Computed values

With PBEsol ΔSCF on r2SCAN geometries, we obtain for a native O interstitial complexed with a H interstitial in monoclinic HfO2 [P21/c] (charge -1, atom: Hf with 8 O at 2.05 to 2.30 Å, 2.2 Å from the defect) (remark: such values missed their lab check, which had only other elements; the frozen core may make Hf's shifts 10 to 20% too large) a Hf 4f core-level shift relative to the perfect crystal of -0.32 eV.

With r2SCAN ΔSCF on HSE06 geometries, we obtain for a Hf atom (bonded to 6 O at 2.06 to 2.29 Å; 0.0 Å from the defect's centre; 2.0 Å into the amorphous HfO2 from the interface) at a regular Hf atom (as a self-trapping site) (charge -1; spin moment 1 μB; 2.0 Å into the amorphous HfO2 from the interface) in a stack of bilayer of a-HfO2 on top of a-SiO2 (remark: atoms' shifts narrowly missed their lab check; one small model of the interface; the mean of any spin-split line; includes a wider rearrangement of the stack; the frozen core made Hf's shifts 21% too large in test molecules) a ΔEB(Hf 4f) referenced to the average line position inside the a-HfO2 layer without the defect of -0.95 eV.

Calculations on F on O's site next to Ga on Hf's site in HfZrO4 [Pc] (polar orthorhombic phase, Hf and Zr in alternate (001) planes, charge 0, on the O site with 2 Hf at 2.04 to 2.13 Å and 1 Zr at 2.17 Å, atom: Hf with 1 F at 2.07 Å and 6 O at 2.09 to 2.23 Å, 2.1 Å from the defect) with PBEsol ΔSCF on r2SCAN geometries (remark: such values missed their lab check, which had only other elements; the frozen core may make Hf's shifts 10 to 20% too large) yield a Hf 4f core-level shift relative to the perfect crystal of 0.24 eV.